Calculated properties

- indium phosphide InP, Hg on the In site (HgIn), in its lowest form at each charge: r²SCAN one third of the trace of the isotropic elastic dipole tensor, Tr(P)/3, in the -1 charge state with the Fermi energy at the valence-band edge (positive if the defect expands the lattice) -0.4 eV